T-phase (P42/nmc) ZrO2 (101) film with 6 layers of metal ions and vacuum on both sides, indexing cell: 3.6 × 3.6 × 5.2 Å, surfaces: bare, defects per 45 Å² cell: 1 Zn_Zr and 1 V_O, dopant position: second cation layer; r²SCAN on r²SCAN+rVV10 geometries (remark: not checked against measurements); doping energy with wurtzite ZnO as Zn reservoir and monoclinic ZrO2 as product phase 0.566 eV per Zn; vacuum-level offset of the doped film minus that of the undoped film (dopant-side face relative to the opposite face) -0.86 eV